Calculated properties

We ran DFT-PBE on Ba2CoSi3 [Fddd, #70] and found that its net magnetic moment is 0.00 μB/atom. When MnFeCo6 [P4/mmm] (-1.6% biaxial strain in the (110) plane) is calculated with DFT-PBEsol (remark: doubtful), the net magnetic moment is 0.88 μB/atom. We ran PBE+U on Cr4Na3O8 [Pmmn, #59] and found that its net magnetic moment is 0.73 μB/atom. When Fe3Li3NbO8 [R-3m, #166] is calculated with DFT-r2SCAN, the net magnetic moment is 0.93 μB/atom.